{"compound": "Ag2Cr2O7", "space_group": "C2/m, no. 12", "system": "substitutional vanadium on the Cr site, substituted fraction x = 1/6", "method": "RS-DDH", "calculated widest gap near the Fermi level [eV]": 1.197, "calculated gap between filled and empty levels [eV]": 0.000}
{"compound": "Mn3WO6", "space_group": "R-3", "system": "neutral Mn interstitial, 40-atom cell", "method": "HSE12", "remark": "not the ground state", "calculated widest gap near the Fermi level [eV]": 2.063, "calculated gap between filled and empty levels [eV]": 2.063, "net spin moment of the cell [μB]": 63, "largest spin moment on one atom [μB]": 4.417}